Task: estimate the r²SCAN with HSE06 band edges result for C<sub>N</sub> in Sr<sub>3</sub>BN<sub>3</sub> [P4/mmm, tetragonal] (2g position, fractional coordinates 0, 0, 0.34, growth environment where the defect forms most readily).
Answer: formation energy at the VBM for charge state 0 2.03 eV and formation energy at the VBM for charge state -1 2.06 eV

Task: estimate the r²SCAN result for the Ca<sub>3</sub>Ag<sub>2</sub>Al<sub>7</sub> (10-11) surface [R-3m, rhombohedral] (a half layer of Ca termination above Al).
Answer: outward displacement of the outermost Ca atoms relative to the slab centre -0.33 Å

Q: What does r²SCAN give for 1T-lithium vanadium disulfide?
A: The d<sub>NN</sub>(V–S) is 2.44 Å and the d<sub>NN</sub>(Li–S) is 2.58 Å.

Task: estimate the r²SCAN result for the Ta<sub>Hf</sub>-Ca<sub>Hf</sub> complex in monoclinic hafnia [P2<sub>1</sub>/c, monoclinic] (remark: the host may rearrange around Ca_Hf–Ta_Hf(+1)).
Answer: (+/-) transition level above the valence band 0.16 eV

Task: estimate the r²SCAN+rVV10 result for the RbGd<sub>2</sub>CuSe<sub>4</sub> (0 0 1) surface [Cmcm, orthorhombic] (a half layer of RbCuSe termination above Se).
Answer: calculated surface band gap 0.75 eV

Q: What does r²SCAN give for the half-Heusler MgAuSn (1 1 0) surface (MgAuSn termination above MgAuSn)?
A: The E<sub>vac</sub> − E<sub>F</sub> is 4.37 eV.

Q: What does r²SCAN with HSE06 band edges give for F<sub>O</sub> in GeSi<sub>2</sub>O<sub>6</sub> [C2/c, monoclinic] (8f site, fractional coordinates 0.11, 0.12, 0.55)?
A: The number of singly occupied orbitals in the +1 charge state is 0.00, the number of singly occupied orbitals in the 0 charge state is 1 and the number of singly occupied orbitals in the -1 charge state is 0.00.

Task: estimate the r²SCAN with HSE06 band edges result for Sr<sub>Ag</sub> in TbErAg<sub>2</sub>Se<sub>4</sub> [Cmm2, orthorhombic] (in the growth limit that most favours this defect).
Answer: defect formation energy at mid-gap 2.03 eV

Q: What does r²SCAN+rVV10 with HSE06 band edges give for Li on Ca's site in Ca2SiSe4 [Pnma] (site 4c at 0.23 0.25 0.48) (remark: further charges may be stable)?
A: The ZPL energy for electron capture by the 0 charge state is 2.64 eV, the lattice relaxation energy for electron capture by the 0 charge state is 0.63 eV, the mean phonon energy E<sub>ph</sub> for capture of an electron by the 0 charge state is 28 meV, the lower bound on the Huang–Rhys factor S for electron capture in charge state 0 is 22.9, the classical electron capture barrier for charge state 0 is 1.59 eV and the E<sub>em</sub> (radiative e⁻ capture, initial charge 0) is 2.01 eV.

Task: estimate the r²SCAN result for the (10-11) surface of Co3Ga4 [R-3m] (ending in Ga over Co, Ga, Co, Ga and Co).
Answer: outward displacement of the outermost Ga atoms relative to the slab centre -0.09 Å

Q: What does HSE06 give for C<sub>O</sub> in aluminum tetraoxycarbide (Al<sub>4</sub>CO<sub>4</sub>) [Cmc2<sub>1</sub>, orthorhombic] (4a position with (x, y, z) = (0, 0.2, 0.84))?
A: The (-/2-) double acceptor level above the valence band is 4.47 eV and the (-/2-) double acceptor level below the conduction band is 0.71 eV.

Q: What does r²SCAN with HSE06 band edges give for a Dy substitutional on Ag in Ag2InGaO4 [#164] (remark: further charges may be stable; 4f levels left out)?
A: The (2+/+) double donor level above the valence band is 1.57 eV, the (2+/+) double donor level below the conduction band is 0.18 eV, the (+/0) donor level above the valence band is 1.70 eV and the (+/0) donor level below the conduction band is 0.05 eV.

Task: estimate the r²SCAN+rVV10 result for the Ba<sub>3</sub>PtS<sub>2</sub> (1 0 3) surface [Immm, orthorhombic] (Ba<sub>3</sub>PtS<sub>2</sub> termination above Ba<sub>3</sub>PtS<sub>2</sub>, from the bulk band edges).
Answer: ionization energy 4.44 eV

Q: What does HSE06 give for Ti diffusing interstitially in rock-salt magnesia (q = +2, unpaired electrons: 2) (remark: In r2SCAN a form with the displaced host atom further from the guest, or the host further rearranged, lies up to 0.2 eV below the lowest compact form)?
A: The migration barrier in all three dimensions is 0.89 eV.

Q: What does r²SCAN with HSE06 band edges give for Tb<sub>Y</sub> in YCuTeS [P2<sub>1</sub>/c, monoclinic] (in the growth limit that most favours this defect)?
A: The defect formation energy at mid-gap is -0.02 eV.

Q: What does r²SCAN give for the (10-11) surface of LaScGa2Al2 [P-3m1] (ending in Sc over Ga and, on the other side, ending in Ga over Al)?
A: The averaged surface energy E<sub>surf</sub> is 1.23 J m-2 and the mean surface stress (f<sub>xx</sub> + f<sub>yy</sub>)/2 (tension positive) is 0.8 N/m.

Q: What does r²SCAN give for the n = 3 Ruddlesden-Popper Ca<sub>4</sub>Ti<sub>3</sub>O<sub>10</sub> (0 1 0) surface (3 O termination above 2 Ca, from the bulk band edges)?
A: The E<sub>vac</sub> − E<sub>CBM</sub> is 3.73 eV.

Q: What does r²SCAN+rVV10 give for the Y<sub>6</sub>RuI<sub>10</sub> (0 1 0) surface [P-1, triclinic] (I termination above I and YI)?
A: The outward displacement of the outermost I atoms relative to the slab centre is 0.02 Å.

Q: What does r²SCAN give for the Nb<sub>4</sub>CuSi (1 1 0) surface [P4/mcc, tetragonal] (2 Nb termination above Nb)?
A: The E<sub>vac</sub> − E<sub>F</sub> is 4.01 eV.

Q: What does r²SCAN give for the Ba<sub>3</sub>MgPtO<sub>6</sub> (10-11) surface [R-3c, rhombohedral] (Ba termination above O, from the bulk band edges)?
A: The E<sub>vac</sub> − E<sub>CBM</sub> is 0.66 eV.

Q: What does HSE06 give for the (110) surface of Na5WO4N [Cmc21] (ending in half a plane of Na over N, O, half a plane of Na and NaWO, from the bulk band edges)?
A: The ionization energy is 4.83 eV.

Q: What does r²SCAN with HSE06 band edges give for Vac<sub>Be</sub> in BeGeN<sub>2</sub> [Pna2<sub>1</sub>, orthorhombic] (reservoirs: phases into which the host would decompose) (remark: further charges may be stable)?
A: The formation energy at the VBM for charge state -2 is 9.12 eV.

Q: What does r²SCAN+rVV10 with HSE06 band edges give for Te<sub>I</sub> in thorium nitride iodide (ThNI) [P4/nmm, tetragonal]?
A: The ZPL energy for electron capture by the 0 charge state is 2.62 eV, the lattice relaxation energy for electron capture by the 0 charge state is 0.41 eV, the mean phonon energy E<sub>ph</sub> for capture of an electron by the 0 charge state is 43 meV, the lower bound on the Huang–Rhys factor S for electron capture in charge state 0 is 9.5, the classical electron capture barrier for charge state 0 is 3.02 eV and the E<sub>em</sub> (radiative e⁻ capture, initial charge 0) is 2.21 eV.

Q: What does r²SCAN+rVV10 give for a self-trapped electron in Cd4SeS3 [R3m] (remark: no self-trapped carrier was found)?
A: The self-trapping energy is 0.00 eV.

Q: What does HSE06 give for the In<sub>Zn</sub>-Cl<sub>Se</sub> complex in zinc-blende ZnSe (remark: shallow levels aren't counted)?
A: The most positive stable net charge is 2 e and the q<sub>min</sub> (most negative stable charge) is 0 e.

Task: estimate the r²SCAN result for the K<sub>2</sub>In<sub>2</sub>B<sub>2</sub>P<sub>4</sub>O<sub>16</sub>(OH)<sub>2</sub> (1 2 0) surface [P-1, triclinic] (O termination above O and O).
Answer: surface energy 0.58 J m-2

Task: estimate the HSE06 result for the (110) surface of ZnBeO2 [I-42d] (ending in O over ZnBe, from the bulk band edges).
Answer: ionization energy 7.44 eV

Q: What does HSE06 give for the (010) surface of SrVF5 [P21/c] (ending in half a plane of F over F, from the bulk band edges)?
A: The ionization energy is 7.13 eV.

Task: estimate the r²SCAN with HSE06 band edges result for Vac<sub>N</sub> in γ-tin(IV) nitride (reservoirs: phases into which the host would decompose).
Answer: defect formation energy at mid-gap 0.56 eV

Task: estimate the HSE06 result for the (110) surface of InGaN2 [Pmc21] (ending in InGaN2 over InGaN2, from the bulk band edges).
Answer: E<sub>vac</sub> − E<sub>CBM</sub> 4.18 eV

Task: estimate the HSE06 result for the (10-10) facet of cesium lead carbonate fluoride (CsPb(CO<sub>3</sub>)F) [P-6m2, hexagonal] (PbF termination above O, from the bulk band edges).
Answer: ionization energy 6.57 eV

Task: estimate the HSE06 result for the pyrite-type magnesium ditelluride (2 1 0) surface [Pa-3, cubic] (a half layer of Te termination above a half layer of Mg, a half layer of Te and Te, from the bulk band edges).
Answer: E<sub>vac</sub> − E<sub>CBM</sub> 3.74 eV